DFT results

## GaN(0001) with NH2 (θ = 0.75) and NH3 (θ = 0.25) coadsorbed on separate surface Ga atoms, etch step *Ga + *NH2 + HF(g) + NH3(g) → *Ga-F + NH3(g) + NH3(g) (HF turning NH2 into NH3, with NH3 as the proton's relay), cell area 1.05 nm²
transition-state theory on ωB97M-V//r²SCAN+rVV10 results
remark: not checked against measurements; the polar slab has an unscreened field
log10 of the rate constant of crossing the barrier in s⁻¹ (from an intermediate, 25 °C): -8.4
log10 of the rate constant of crossing the barrier in s⁻¹ (from an intermediate, 250 °C): 0.9
log10 of the rate constant of crossing the barrier in s⁻¹ (from an intermediate, 600 °C): 5.8

## N2H4* decomposition to 2 NH2* on the acetylacetonate-covered Ir(111) surface (1.9 ligands/nm²), 1.61 nm² cell, acac: acetylacetonate
optB88-vdW//rev-vdW-DF2 results
remark: the same calculation in rev-vdW-DF2 missed its lab check on clean surfaces' barriers; the clean surface's cell may differ in width
energy of the transition state less that on the clean surface, both relative to the gas: 0.04 eV

## hydroxylated α-cristobalite SiO2(101) with 4.9 single silanols per nm², reaction O-AlH2(NMe3)* + O3 → O-AlH(NMe3)(OOOH)* (oxidant's insertion; following O-H* + AlH3(NMe3) → O-AlH2(NMe3)* + H2; the grafted Al is bonded to one O of the surface), surface supercell of 1.63 nm²
r²SCAN+rVV10 results
length of the new Al-O bond in the product: 1.78 Å
length of the new H-O bond in the product: 0.98 Å

## bare β-Si3N4(0001), reaction SiH(NMe2)3 → SiH(NMe2)2* + NMe2* (dissociative adsorption), simulation cell of area 1.50 nm²
r²SCAN+rVV10 results
zero-point correction to the activation barrier (from the adsorbed state): -0.07 eV
zero-point correction to the transition-state energy (relative to the separated reactants): 0.02 eV
zero-point correction to the adsorption energy before reaction: 0.09 eV
zero-point correction to the reaction energy (from the separated reactants to the product): 0.02 eV